- bare Pd(111) surface, surface Pd atom (bonded to 9 Pd, and to W of the adsorbate; 0.1 Å below the adsorbate-free surface's top heavy atom; one of 2 alike) beside the adsorbed product of the step WCl5 → WCl4* + Cl*, surface concentration Γ = 0.95 nm⁻²: r2SCAN ΔSCF on r2SCAN+rVV10 geometries (remark: its lab check passed, but had no case like this; the product may have lower forms) Pd 3d5/2 core-level binding energy (CLBE, Fermi-level reference, aligned to one measured peak) 335.95 eV, Pd 3d5/2 CLS relative to the substrate component 0.87 eV, Pd 3d5/2 CLS in the initial-state approximation, relative to the substrate peak 0.49 eV, core-hole screening contribution to the Pd 3d5/2 BE shift relative to the substrate signal 0.38 eV